Calculated properties

1. zinc blende MgSe (F-43m, cubic): mBEEF volume 26.2 Å^3/atom